Q: What does RPBE//rev-vdW-DF2 give for the reaction AlI* + H* → Al* + HI* on Mo(321) (remark: no saddle, and the path may rise further; the top lies below the separated reactants or products)?
A: The energy of the proposed path's top above the separately adsorbed reactants is 1.88 eV.